First-principles data

LC-ωPBE-D3(BJ)/SMD//B3LYP-D4 predicts that SiF3–OSi(OH)3 + H2O (aqueous Si–O cleavage, SiO2 cluster model) (model with 3 extra explicit waters, reacting associatively in pure water) (remark: this method missed its lab check; in ωB97M-V/SMD it lies below a neighboring minimum, so is no barrier from that side) has a Gibbs energy of the second transition state relative to the separated reactants (H transfer, 25 °C) of 2.0 kJ/mol.
r²SCAN-D4/SMD//B3LYP-D4 gives Si-H bond cleavage in SiH(GeH3)F-H (SiGe cluster model) by aqueous OH⁻ (1 M etchant, 3 more waters treated explicitly, associative channel) (remark: this method missed its lab check; no saddle was found, so a constrained structure stands in for it) a Gibbs energy of the second transition state relative to the separated reactants (Si-H breaks, 25 °C) of 20.8 kJ/mol.